When a recoiling Se atom in WSe2 (2H polytype, bonded to 3 W, 150-atom cell at 0 K, at r2SCAN+rVV10's lattice, kicked about 3° off the line of one of its bonds, away from that neighbour, 98° from pointing at a bonded neighbour, 133° from the c axis, on a line that passes 2.3 Å from the Se atom 3.0 Å ahead) is calculated with r2SCAN molecular dynamics (remark: not checked against measurements; from the kinematics of one head-on collision with a free atom), the threshold Xe ion energy for any lasting displacement damage is 11.1 eV and the electron beam energy threshold for any lasting displacement damage is 291 keV.